## cubic MgO (F-43m)
HSE03 results
calculated bandgap energy: 4.96 eV
experiment: MgO (Fm-3m): band gap = 7.77 eV